Simulation summary

r2SCAN gives the 108 O atoms in amorphous Ga2O3 (defect-free, quenched sample 8) (remark: not checked against measurements; a learned potential made the glass) an average initial-state chemical shift in O 1s binding energy for the 102 sites that are 3-fold coordinated by gallium, referenced to the mean over all oxygen sites of 0.01 eV and an average initial-state chemical shift in O 1s binding energy for the 5 sites that are 4-fold coordinated by gallium, referenced to the mean over all oxygen sites of 0.00 eV. r2SCAN ΔSCF predicts that an O atom (of a hydroxyl; neighbours Zn at 2.04 Å (which has 4 O), Ga at 2.13 Å (6 O), In at 2.47 Å (5 O); H at 0.971 Å; 0.97 Å from the defect) at interstitial H (charge -1; as a hydroxyl; nearest metals Zn at 2.4 Å, Ga at 2.4 Å, In at 2.7 Å, Zn at 2.8 Å and Zn at 2.8 Å) in amorphous InGaZnO_x (In/Ga/Zn molar ratio 1/3/2) (remark: a learned potential made the glass; metals trap two of the electrons, and in HSE06 such forms are almost never as stable as charge +1; without the cell's charged background, about 0.2 eV higher per unit of positive charge) has an O 1s core-level binding energy shift relative to the O average in the defect-free film of 1.12 eV. r2SCAN+rVV10 gives the reaction O-InMe2* + glycol → O-InMe(OCH2CH2OH)* + CH4 (co-reactant's ligand exchange; following O-H* + InMe3 → O-InMe2* + CH4; the grafted In is bonded to one O and one OH of the surface) on α-cristobalite SiO2(101) with a single-silanol density of 4.9 nm⁻² (1.63 nm² surface cell) a ΔZPE‡ relative to the adsorbed pre-reaction complex of -0.12 eV, a ZPE contribution to the barrier height measured from the separated reactants of -0.11 eV and a change in zero-point energy from isolated reactants to isolated products of -0.10 eV. r2SCAN+rVV10 on rescaled rev-vdW-DF2 geometries predicts that H in place of one Ni atom 0.7 Å below the Ni-terminated δ-Ni2Si(100) surface (axes b < a < c, H sits at the side of the vacancy, whose formation is included) (remark: the same calculation in rev-vdW-DF2 missed its lab check on pure metals; the clean slab may be magnetic) has an E_f(H_Ni) with μ_H = ½ E(H2, g) and μ_Ni from ferromagnetic bulk Ni of 0.57 eV. ωB97M-V/SMD//B3LYP-D4 gives the cleavage by aqueous H3PO4 of the Si–O bond in the PSG cluster model SiF3-OPO(OH)2 (3 added explicit waters, c(etchant) = 1 mol/L, along the associative path) (remark: this method missed its lab check) a Gibbs free energy of the reactant complex relative to the separated reactants at 25 °C of -3.1 kJ/mol, a Gibbs energy of activation Δ‡G for TS1 measured from the isolated reactants (formation of the Si-O bond, 25 °C) of 2.4 kJ/mol, a Gibbs energy of the addition intermediate at 25 °C measured from the isolated reactants of -26.1 kJ/mol, a ΔG‡ of TS2 (Si–O scission with 2 H transfers, 25 °C) measured from the separated reactants of 4.2 kJ/mol and a relative Gibbs energy of the post-reaction complex (25 °C, separated reactants as zero) of -23.6 kJ/mol. r2SCAN+rVV10 gives one Zr atom on free-standing monolayer 1H-MoSe2 with O in place of one Se of the upper face (at the transition state for passing through) (remark: the top is a crossing of two electronic states; the highest hop lies on one face, not in the crossing) a vertical displacement from the sheet midplane, upward positive of -3.22 Å, a Bader partial charge of zirconium of 1.25 e, a μ_Zr (Hirshfeld) of 1.43 μ_B, a total spin moment of the cell of 2 μ_B, a nearest-neighbour Zr–Se distance of 2.52 Å and a nearest-neighbour Zr–Mo distance of 3.26 Å. LAK on r2SCAN geometries predicts that an In atom (bonded to 6 O; 3.71 Å from the defect) at an O vacancy holding one H (charge -1; as H on metal; the missing O was bonded to 2 In and 2 Ga; nearest metals Ga at 1.6 Å, Ga at 1.7 Å, In at 2.5 Å, In at 2.9 Å and In at 3.5 Å) in amorphous In-Ga-Zn oxide (In:Ga:Zn = 3:2:1) (remark: such values missed their lab check, which had only other elements; a learned potential made the glass; metals trap two of the electrons, and in HSE06 such forms are almost never as stable as charge +1; includes a lasting rearrangement of the glass; the sign means little, as η is near 1) has a C_Q (e²qQ/h) of ¹¹⁵In of -273 MHz. r2SCAN predicts that a free-standing 1.75 nm thick (110) film of HfN in Fm-3m, no. 225 (decomposed using atomic-sphere projections, conduction along [1-10] at 300 K, film of 11 atomic planes) (remark: magnetic here, unlike the bulk, perhaps spuriously) has a fraction of the ballistic conductance carried by layer 1 from the top (Hf/N) of 11.8 %, a fraction of the ballistic conductance carried by layer 2 from the top (Hf/N) of 6.2 %, a fraction of the ballistic conductance carried by layer 3 from the top (Hf/N) of 8.6 %, a fraction of the ballistic conductance carried by layer 4 from the top (Hf/N) of 9.6 %, a fraction of the ballistic conductance carried by layer 5 from the top (Hf/N) of 9.4 % and a fraction of the ballistic conductance carried by layer 6 from the top (Hf/N) of 8.5 %. DD-PBE0 on HSE06 geometries gives Si-site W in zinc-blende Si0.5Ge0.5 in F-43m, no. 216 (ordered alloy, charge state 0, spin S = 1, near-Td) a total germanium spin population of 0.13 electrons, a total silicon spin population of 0.22 electrons and a total tungsten spin population of 1.65 electrons. binary-encounter-Bethe (BEB) theory on Hartree-Fock orbitals with an ωB97M-V threshold predicts that gaseous AsCl2(NiPr2) (name: dichloro(diisopropylamino)arsine) (remark: not checked against measurements) has a total electron-impact ionization cross section Q_ion(10 eV) of 0.231 Å², a total electron-impact ionization cross section Q_ion(12 eV) of 0.780 Å², a total electron-impact ionization cross section Q_ion(15 eV) of 2.99 Å², a total electron-impact ionization cross section Q_ion(20 eV) of 8.98 Å², a total electron-impact ionization cross section Q_ion(30 eV) of 17.8 Å² and a total electron-impact ionization cross section Q_ion(50 eV) of 25.3 Å². harmonic transition-state theory on rev-vdW-DF2 predicts that the surface step HMeamd(a) → Meamd(a) + H(a) on a RuAl(110) slab terminated by both Al and Ru (HMe-amd: N,N'-dimethylacetamidine, Me-amd: N,N'-dimethylacetamidinate) (remark: this method missed its lab check on barriers) has a log10 of the forward rate constant in s⁻¹ at 200 °C of 6.6, a log10 of the forward rate constant in s⁻¹ at 300 °C of 8.0, a log10 of the forward rate constant in s⁻¹ at 400 °C of 9.0, a log10 kb (s⁻¹ per site, unit coverages) at 300 °C of 2.4 and a log10 of the reactive sticking probability at 300 °C of 0.0. PBEsol on r2SCAN geometries gives vacancy-mediated migration of Au in V2N in P-31m, no. 162 (on the V sublattice, in a pair with one V vacancy) (remark: the same calculation in r2SCAN missed its lab check) an activation energy of diffusion at a fixed vacancy concentration of 2.24 eV. RPBE//rev-vdW-DF2 predicts that the reaction Ni(CH2CHCH2)2(g) + 4 chd(g) → Ni(s) + 4 C6H6(g) + 3 C2H4(g) + 3 H2(g) (chd: 1,3-cyclohexadiene) (remark: this method missed its lab check, putting depositions too far uphill) has a reaction energy (electronic) of -1.53 eV, a free energy of reaction, ΔGr, at 200 °C and a partial pressure of 1 bar for each gas of -5.27 eV, a free energy of reaction, ΔGr, at 300 °C and a partial pressure of 1 bar for each gas of -5.90 eV and a free energy of reaction, ΔGr, at 400 °C and a partial pressure of 1 bar for each gas of -6.54 eV. HSE06 + a hydrogenic model with r2SCAN's band mass gives In-site Be in ordered In0.25Al0.75P in P-43m, no. 215 (atomically ordered alloy) (remark: the host's gap may be too narrow; not checked against measurements) a transition level ε(-/0) measured from the VBM of 0.14 eV and a transition level ε(-/0) measured down from the CBM of 2.26 eV. r2SCAN gives the (0001) surface plane of Ti2AlC in P6_3/mmc, no. 194 (MAX-phase structure, 27.4 Å slab, relaxed in the 1×1 cell, cut between atomic planes 2.28 Å apart, with Ti outermost on one side and Al on the other, on the side cut with Ti outermost, for the Ti atom 2.27 Å below the outermost atom) (remark: r2SCAN probably overstates the clean faces' magnetism) an outward relaxation relative to the bulk-terminated position of -0.03 Å, an in-plane shift Δr∥ from the bulk lattice site of 0.00 Å, a net Bader charge of 1.39 e, a shortest Ti-C interatomic distance of 2.116 Å and an on-site magnetic moment m of 0.04 μ_B. r2SCAN+rVV10 predicts that CH4 on an initially clean (100) surface of NiO (non-dissociative adsorption, θ = 0.73 nm⁻²) (remark: no Hubbard U) has a closest-contact distance between adsorbate C and surface Ni atoms not bonded to each other of 2.78 Å and a largest change in C-H bond length on adsorption of 0.007 Å. harmonic transition-state theory on optB88-vdW//rev-vdW-DF2 gives the dissociation of IrCl(CO)3* into IrCl(CO)2* and CO* on the Al/Ir-terminated IrAl(110) surface precovered with 15.6 Ir atoms per nm² (1.02 nm² surface supercell) (remark: the same calculation in rev-vdW-DF2 missed its lab check on clean surfaces' barriers; it may split as it lands; the barrier may be far too high, as the path may not begin at the reactant's lowest pose; may be too fast, as any rise to the separated fragments isn't counted) a log10 of the forward rate constant in s⁻¹ at 200 °C of 7.7, a log10 of the forward rate constant in s⁻¹ at 300 °C of 8.7 and a log10 of the forward rate constant in s⁻¹ at 400 °C of 9.3. harmonic transition-state theory on optB88-vdW//rev-vdW-DF2 predicts that the step RuF5* → RuF4* + F* on F-precovered CsCl-type RuSi(110) (Ru/Si termination, 10.3 F nm⁻²) (0.97 nm² surface supercell) (remark: the same calculation in rev-vdW-DF2 missed its lab check on clean surfaces' barriers; the layer has a lower arrangement that the search missed; the surface itself rearranges; counts from the reactant's rearranged layer; the top may be too high, as its layer is in a higher form than the reactant's; the search may have missed a lower arrangement of the layer; may include a further rebuilding of the surface; the layer is metastable; any barrier to entering the layer is left out; no saddle was found on the path; may be too fast, as any rise to the separated fragments isn't counted) has a log10(reaction probability per collision from the gas) at 300 °C, site blocking by the layer ignored of 0.0. HSE06 on r2SCAN geometries gives interstitial He at the Si core of the 90° Shockley partial in SiC in F-43m, no. 216 (Burgers vector 1/6⟨112⟩, line along ⟨110⟩, glide plane (111), core structure: glide set, with the double-period reconstruction, one defect per 12.3 Å of line) (remark: not checked against measurements) a lowest-formation-energy charge state in the dislocation core, EF at midgap of 0.00 e and an equilibrium charge state q in the bulk for EF = E_VBM + Eg/2 of 0.00 e. optB88-vdW//rev-vdW-DF2 predicts that Ni(CO)4 adsorbed on Si-terminated NiSi2(111) precovered with 15.6 Ni per nm² (1.15 nm² cell) (remark: the same calculation in rev-vdW-DF2 missed its lab check on clean surfaces; an adsorbed state may be short-lived; it may split as it lands; it binds differently on the clean surface) has an E_ads − E_ads(clean surface), positive if weaker of -0.64 eV. r2SCAN predicts that an O atom (bonded to 3 Ga; 1.54 Å from the defect) at interstitial H (charge -1; as a hydroxyl; nearest metals Ga at 2.3 Å, Ga at 2.6 Å, In at 2.6 Å, Ga at 2.7 Å and In at 2.7 Å) in amorphous indium-gallium oxide (1:1 In:Ga) (remark: such values missed their lab check; a learned potential made the glass; metals trap two of the electrons, and in HSE06 such forms are almost never as stable as charge +1; includes a lasting rearrangement of the glass) has a nuclear quadrupole coupling constant C_Q of ¹⁷O of 4.60 MHz and an asymmetry parameter η of the electric field gradient tensor of 0.41. PBEsol on HSE06 geometries predicts that O-site N complexed with Al-site Ca in α-Al2O3 in R-3c, no. 167 (charge -1, spin 1/2, about C1 symmetry, nucleus: O with 3 Al at 1.81 to 1.93 Å and 1 Ca at 2.29 Å, 2.72 Å from the atom with the most spin) has a ¹⁷O Fermi contact term of -3.37 MHz, an A_dip(¹⁷O) (A∥ = A_iso + 2A_dip) of -2.75 MHz, an eQV_zz/h at the ¹⁷O nucleus of 3.13 MHz and a spin density integrated over the atom's Voronoi cell of 0.015 electrons. r2SCAN gives Hf on Al's site next to interstitial H in wurtzite AlN in P63mc (charge 0, atom: N with 3 Al at 1.86 to 1.92 Å and 1 Hf at 2.04 Å, 2.0 Å from the defect) a ground-state q_Bader(N) of -2.18 e and a defect-induced change in the Bader charge on nitrogen of 0.22 e. PW6B95-D3(BJ)//ωB97X-D3(BJ) predicts that the homogeneous gas reaction in which MoH3Cl2 and BH3 swap ligands to yield MoH4Cl and BH2Cl (remark: not checked against measurements) has an enthalpy change of the reaction at 298 K of 56.1 kJ/mol. rev-vdW-DF2 gives Cu interstitial within a freestanding 1T-PtSe2 monolayer (remark: the same atoms are lower as another defect; such values missed their lab check) a transition level ε(0/+) measured from the VBM of 0.11 eV, a transition level ε(0/+) measured down from the CBM of 1.20 eV, an ε(+1/0) vs. vacuum of -5.75 eV, a transition level ε(-/0) measured from the VBM of 0.88 eV, a transition level ε(-/0) measured down from the CBM of 0.43 eV and an ε(0/-1) vs. vacuum of -4.99 eV. ωB97M-V/SMD//B3LYP-D4 predicts that the aqueous cleavage of the Si-Ge bond of SiH(GeH3)(OH)-GeH3 (a cluster model of SiGe) by HF with H3O⁺ (3 further explicit waters, etchant at 1 mol/L, its parts already together, associative path) (remark: this method missed its lab check; ωB97M-V's barriers for Ge and SiGe are far above those from measured etch rates) has a gas-phase electronic term ΔE‡_gas of the Gibbs energy of activation at 25 °C of 132.6 kJ/mol, a continuum solvation term of the activation Gibbs energy ΔG‡ at 25 °C of -111.2 kJ/mol, a ZPE contribution to ΔG‡ at 25 °C of 13.8 kJ/mol, a thermal enthalpy term in the activation free energy at 25 °C of 0.0 kJ/mol and an entropic component of the activation free energy (−TΔS, 25 °C) of 55.3 kJ/mol. HISS predicts that interstitial H near the Al2SiO5/GaN(0001) interface (2.4 Å into the GaN from interface 2, the N face, (000-1), of GaN against Al2SiO5, bonded to 1 Ga + 1 N at charge +1, bonded to 2 Ga at charge -1, Fermi level at the VBM of GaN, against H2 molecules) (remark: one site in one model; not checked against measurements) has a formation energy for a defect charge of +1 of -2.21 eV, a formation energy for a defect charge of 0 of 3.08 eV and a formation energy for a defect charge of -1 of 5.30 eV. r2SCAN+rVV10 predicts that a single Mg adatom on bare NiAl(110) (remark: this method missed its lab check on barriers) has a lowest hopping diffusion barrier of 0.307 eV and a hopping diffusion barrier along the second easiest direction of 0.577 eV. harmonic transition-state theory on RPBE//rev-vdW-DF2 gives the decomposition step of surface-bound cyclic C(O)CHCH2CHCHCHCHCH to cyclic CCHCH2CHCHCHCHCH plus adsorbed O on Rh(100) a log10 of the forward rate constant in s⁻¹ at 200 °C of -0.5, a log10 of the forward rate constant in s⁻¹ at 300 °C of 1.9, a log10 of the forward rate constant in s⁻¹ at 400 °C of 3.7 and a log10 kb (s⁻¹ per site, unit coverages) at 300 °C of 5.1. RPBE gives Mo diffusion along the Σ3 (112)[1-10] symmetric tilt grain boundary in bcc W (remark: the same calculation in r2SCAN missed its lab check) a ΔE_sub of Mo relative to the most stable Mo state there of 0.00 eV and a substitutional molybdenum–tungsten vacancy pair energy relative to the most stable molybdenum state there of 2.82 eV. ωB97M-V//ωB97X-D3(BJ) predicts that the gas-phase dissociation Sc(NEtMe)2(OH)⁺ (rearranged) → Sc(NEtMe)(OH) + NEtMe⁺ (rearranged) (remark: not checked against measurements) has a dissociation energy at 0 K of 2.08 eV. LC-ωPBE-D3(BJ)/SMD//B3LYP-D4 predicts that the aqueous cleavage of the Si-N bond of Si(NH2)2F-NHSiH3 (a cluster model of silicon nitride) by HF2⁻ with NH4⁺ (3 further explicit waters, etchant at 1 mol/L, its parts already together, associative path) (remark: this method missed its lab check; in ωB97M-V/SMD it lies below a neighboring minimum, so is no barrier from that side) has a Gibbs energy of activation Δ‡G for TS1 measured from the isolated reactants (formation of the Si-F bond, 25 °C) of 21.9 kJ/mol.